Calculated properties

* Co8MoTaTi2 in Pmm2: PBEsol+DMFT largest lasting moment of a d shell in the paramagnet 0.342 μB, largest instantaneous moment of a d shell 1.819 μB
* Se7TeTi2Zr2 in Pm: PBEsol+DMFT largest lasting moment of a d shell in the paramagnet 0.085 μB, largest instantaneous moment of a d shell 1.490 μB, mass enhancement of the quasiparticles 1.084
* RhNiCuGa in F-43m: PBEsol+DMFT largest lasting moment of a d shell in the paramagnet 0.067 μB, largest instantaneous moment of a d shell 1.134 μB, mass enhancement of the quasiparticles 1.203
* Zr3V2Ag in P4/mmm: PBEsol+DMFT largest lasting moment of a d shell in the paramagnet 1.168 μB, largest instantaneous moment of a d shell 2.210 μB, mass enhancement of the quasiparticles 1.873